Simulation summary

Q: What does HSE06+D3 give for a two-dimensional (2D) nanosheet of ordered WS1.5Te0.5 [P2/m, no. 10] (1 layer thick)?
A: The calculated energy gap is 2.15 eV.

Task: estimate the DFT (r2SCAN) result for a (10-10)-oriented film of Pd2Ga2Al (thickness: approx. 11 Å, indexing: ordered cell, substitution: Sn for outermost Ga).
Answer: calculated energy gap 0.00 eV

Task: estimate the hybrid DFT (HSE06) result for the Fe3As (10-10) surface [P63/mmc, no. 194] (t_film = 4.3 Å).
Answer: calculated energy gap 0.00 eV

Q: What does hybrid DFT (HSE06) give for the BaAu2SnSb (100) surface [I-4m2, no. 119] (t_film = 7.1 Å)?
A: The calculated energy gap is 0.00 eV.

Task: estimate the HSE06+D3(BJ) result for a two-dimensional (2D) nanosheet of Ta2Te2Se [C2/m, no. 12] (1 layer thick).
Answer: calculated energy gap 0.00 eV

Q: What does HSE03 give for the Fe2IrAl3 (110) surface [P4/mmm, no. 123] (t_film = 8.2 Å)?
A: The calculated energy gap is 0.00 eV.

Q: What does DSH give for LuScCu2O2SeS [Imm2]?
A: The calculated energy gap is 2.80 eV.

Q: What does hybrid DFT (HSE06) give for Co2Pt2Cu [Imm2, no. 44]?
A: The calculated energy gap is 0.00 eV.

Task: estimate the DFT (r2SCAN) result for Cr3Ru [P4/mmm, no. 123] (remark: doubtful).
Answer: calculated energy gap 0.00 eV
In experiments on Cr3Ru (Cr3Si type, Pm-3n), the band gap is 0 eV (a metal, no gap).

Q: What does DFT (r2SCAN) give for Ti5Ir6Zn [Immm, no. 71]?
A: The calculated energy gap is 0.00 eV.

Q: What does PBEsol+DMFT give for the (010) surface of Mn2TiS4 [C2/m] (6.6 Å film)?
A: The calculated energy gap is 0.00 eV.

Q: What does hybrid DFT (HSE06) give for the CaSc4Ni5 (101) surface [P4/mmm, no. 123] (t_film = 12.4 Å)?
A: The calculated energy gap is 0.00 eV.

Q: What does hybrid DFT (HSE06) give for the (110) surface of Pt4PdNi5 [P4/mmm] (7.6 Å film)?
A: The calculated energy gap is 0.00 eV.

Task: estimate the DFT (PBEsol) result for the ordered Ba0.25Sr0.75S (110) surface [P4/mmm, no. 123] (t_film = 9.1 Å).
Answer: calculated energy gap 2.20 eV

Q: What does hybrid DFT (HSE06) give for the (110) surface of MgAu2Bi [P4/mmm] (7.3 Å film)?
A: The calculated energy gap is 0.00 eV.

Task: estimate the hybrid DFT (HSE06) result for Pd4Cu5 [I4/mmm, no. 139].
Answer: calculated energy gap 0.00 eV